Computed values

An O atom (bonded to 1 In, 1 Ga and 1 Zn; to 2 In, 1 Ga and 1 Zn without the defect; 3.89 Å from the defect) at an O vacancy holding one H (charge +1; as H on metal; the missing O was bonded to 2 In, 1 Ga and 1 Zn; nearest metals Ga at 1.6 Å, Zn at 2.0 Å, In at 2.2 Å, In at 2.6 Å and Zn at 3.3 Å) in amorphous InGaZnO4 (cooled at 3 K/ps) was studied in HSE06 on r2SCAN geometries (remark: such values missed their lab check; a learned potential made the glass), where its electric quadrupole coupling constant C_Q of the O-17 nucleus equals 4.66 MHz.